Computed values

When an O atom (neighbours In at 2.07 Å (which has 5 O), In at 2.15 Å (6 O), In at 2.33 Å (7 O), In at 2.38 Å (7 O); 3.71 Å from the defect) at an O vacancy holding one H (charge 0; as H on metal; the missing O was bonded to 2 In and 2 Ga; nearest metals In at 1.8 Å, Ga at 2.1 Å, In at 2.5 Å, Ga at 2.9 Å and In at 3.0 Å) in a-In-Ga-O (cation ratio In:Ga = 2:1) is calculated with LAK on r2SCAN geometries (remark: not checked against measurements; a learned potential made the glass; it may ionize in a larger cell; this form is never the stable one in HSE06), the ¹⁷O isotropic hyperfine coupling constant is -28.3 MHz, the ¹⁷O HFC tensor principal value of least magnitude is -19.5 MHz, the principal ¹⁷O hyperfine coupling constant of intermediate magnitude is -19.7 MHz and the ¹⁷O hyperfine tensor eigenvalue of greatest magnitude is -45.5 MHz.
When the reaction O-H* + SnMe(NMe2)3 → O-SnMe(NMe2)2* + HNMe2 (first ligand exchange) on hydroxylated bixbyite In2O3(111), with 3.4 bridging OH per nm² (1.78 nm² cell) is calculated with rev-vdW-DF2//r2SCAN+rVV10 (remark: r2SCAN+rVV10 missed its lab check on barriers; a barrierless path may exist; the saddle may be that of another motion), the activation barrier from an intermediate is 0.13 eV, the TS energy vs. separated reactants is -1.20 eV and the reverse reaction barrier relative to the adsorbed product state is 0.45 eV.